DFT results

Na$_2$Ag$_3$F$_8$ (P$\bar{1}$) was studied in r2SCAN shifted to the HSE06 gap, where its refractive index in the long-wavelength limit equals 1.62, its electronic part of the relative permittivity (ε$_{el}$) equals 2.63, its 589 nm refractive index equals 1.69, its static electronic birefringence equals 0.191, its optical birefringence at 589 nm equals 0.224 and its Abbe value equals 8.9.

La$_2$GeMoO$_8$ (I$\bar{4}$) was studied in r2SCAN+SOC, where its spin splitting of the valence band equals 6 meV and its spin-splitting energy ΔE (CB) equals 0.00 meV.

Zr$_4$RhSi (I422) was studied in r2SCAN meta-GGA, where its L* (CIELAB colour) equals 80, its CIELAB a* equals 4, its b* value equals 4 and its CIELAB chroma C* equals 6.

SmDyBr$_3$ (C2/m) was studied in r2SCAN+rVV10, where its ΔE$_f$ equals -1.77 eV atom⁻¹.

Tl$_3$Er$_2$YSe$_6$ (C2/m) was studied in r2SCAN+rVV10, where its closest Er–Se contact distance equals 2.84 Å, its closest Y–Se contact distance equals 2.86 Å and its closest Tl–Se contact distance equals 3.27 Å.

Ti$_2$SnTaO$_8$ (Cmmm) was studied in r2SCAN+U, where its modulus of elasticity in shear equals 110 GPa, its modulus of elasticity in tension equals 284 GPa, its Poisson's coefficient ν equals 0.29, its volumetric mass density equals 6.41 g/cc, its B equals 226 GPa and its universal anisotropy index (5G_V/G$_R$ + K$_V$/K$_R$ − 6) equals 1.2.

Within r2SCAN+rVV10, NpP$_2$S$_7$ (Fddd) is found to have a μ_0M_s of 0.14 T.

Mg$_3$Ni$_2$Al (Fd$\bar{3}$m) was studied in r2SCAN meta-GGA, where its n(Ni 3d) per atom summed over filled states equals 9.0, its normalized first moment of the occupied Ni 3d projected density of states about E$_F$ equals -1.80 eV, its n(Al 3p) per atom summed over filled states equals 3.0 and its normalized first moment of the occupied Al 3p projected density of states about E$_F$ equals -3.42 eV.